At the r²SCAN level, Cu3 Pd1 Zr4 in Pmm2, #25 shows a bare plasma frequency ωpl of 2.29 eV, an rms electron group velocity at EF of 2.22 ×10⁵ m/s, a ρλ of 23.4 ×10⁻¹⁶ Ω m², a lowest plasma frequency ωp of 1.55 eV, a largest intraband plasma frequency of 2.92 eV and a figure of merit ρλ along the optimal transport axis of 15.9 ×10⁻¹⁶ Ω m².
At the r²SCAN + SOC level, Br6 Cd1 Cs2 H2 in C2/m, #12 shows a SOC-corrected r2SCAN band gap of 3.22 eV.